DFT results

WZ InP, (10-10) slab, t_film = 7.1 Å
functional: RPBE+D3
remark: doubtful: it includes the strain energy of another functional's geometry
surface energy: 0.6 J/m2
experiment: InP (F-43m): surface energy 0.86 J/m² (single crystal, (110) face, indentation bend fracture)

titanium tungsten silicide (TiWSi4) (space group Amm2, no. 38), (010) slab, t_film = 6.7 Å
functional: PBEsol
surface energy: 2.0 J/m2

palladium nickel silicide (PdNiSi2) (space group P2_1/m, no. 11), (010) slab, t_film = 5.1 Å
functional: PBE
remark: doubtful: it includes the strain energy of another functional's geometry
surface energy: 1.6 J/m2

wurtzite ZnO (space group P6_3mc, no. 186), (10-10) slab, t_film = 5.7 Å
functional: PBE+D3(BJ)
remark: doubtful: it includes the strain energy of another functional's geometry
surface energy: 1.0 J/m2

strontium chloride (SrCl2) (space group Pnnm, no. 58), (100) slab, t_film = 16.5 Å
functional: r2SCAN+D3(BJ)-ATM
surface energy: 0.4 J/m2

molybdenum nitride (MoN) (space group P6_3/mmc, no. 194), (10-10) slab, t_film = 9.9 Å
functional: PET-OMat-S (machine-learned potential)
surface energy: 1.6 J/m2

Ga3As2Sb (space group Imm2, no. 44), (010) slab, t_film = 12.3 Å
functional: PBEsol
surface energy: 0.7 J/m2

InAl2BP4 (space group P3m1, no. 156), (11-20) slab, t_film = 5.6 Å
functional: LDA
remark: doubtful: it includes the strain energy of another functional's geometry
surface energy: 0.7 J/m2

intermetallic AgInBi (space group Imm2, no. 44), (010) slab, t_film = 6.3 Å
functional: PET-MAD-S 1.6 (machine-learned potential)
surface energy: 0.4 J/m2

monoclinic Ga2O3, (100) slab, t_film = 6.1 Å
functional: MACE-MPA-0+D3(BJ) (machine-learned potential)
surface energy: 0.7 J/m2

Ti (space group Fm-3m), (111) surface, 19.0 Å film
functional: PET-OMat-S (machine-learned potential)
surface energy: 1.6 J/m2
experiment: Ti (P63/mmc): mean surface energy 1.7 J/m²

ordered Zr0.5Ti0.5Si (space group P2_1/m, no. 11), (010) slab, t_film = 3.7 Å
functional: LDA
surface energy: 2.2 J/m2